Calculations on a surface Hf atom (bonded to 6 O, and to O of the adsorbate; 1.8 Å below the adsorbate-free surface's top heavy atom) beside intact adsorbed HCOOH on hydroxylated m-HfO2(-111) slab with 2.3 singly coordinated and 2.3 bridge-bonded OH groups per nm² of surface (adsorption density 0.76 nm⁻²) with r2SCAN on r2SCAN+rVV10 geometries (remark: at best metastable, as a reacted form is lower) yield a Bader charge of Hf (ground state) of 2.68 e and a Bader charge of Hf (with the core hole, counting its charge) of 2.83 e.